Computed values

We ran PBEsol+D3 on rutile-type CaBr2(001) surface (6.6 Å thin film) (remark: doubtful: it includes the strain energy of another functional's geometry) and found that its surface energy γ is 0.46 J m⁻².

We ran r2SCAN meta-GGA on FeTeS (Pmn21, No. 31) (remark: without LO-TO splitting) and found that its highest optical phonon frequency at Γ is 350 cm-1.

When a neutral Si-site vacancy (V(Si)) (site 2 of 9) in GeSi3 (P3m1, No. 156) (periodic cell with 48 atoms) is calculated with r2SCAN meta-GGA, the calculated occupied-unoccupied gap is 0.000 eV.

When the (110) surface of AuCdSb (F-43m) (4.7 Å film) is calculated with DFT (PBE), the electronic DOS in a window of about ±0.2 eV centered on the Fermi energy is 0.272 states/eV per atom.